{"formula": "Zn2K3RbSe4", "sg": "#8", "xc": "r2SCAN0+SOC", "volume [Å³/atom]": 30.0}
{"formula": "Ti2CoAl", "sg": "F-43m", "xc": "DFT (LDA)", "volume [Å³/atom]": 13.4}